Computed values

According to r²SCAN+rVV10, a free-standing HfO2 slab (parent phase: polar orthorhombic Pca21, orientation: (111), cation layers: 8) (polar axis: c, adsorbates: none) (remark: not checked against measurements) has a layer-resolved ECoN, cation layer 7 from the positive (P+) polar surface of 6.7 and a layer-resolved ECoN, cation layer 8 from the positive (P+) polar surface of 5.7.

According to r²SCAN+rVV10, a free-standing (110) film of 8 cation layers cut from polar orthorhombic (Pca21) Hf0.5Zr0.5O2 (polar axis c, Hf and Zr in alternate planes, with 2 H2O taken up on each face per 37 Å² cell) (remark: not checked against measurements; sensitive to the arrangement of H) has an ECoN in cation layer 7 (numbered from the side with the higher vacuum level) of 6.6 and an ECoN in cation layer 8 (numbered from the side with the higher vacuum level) of 6.1.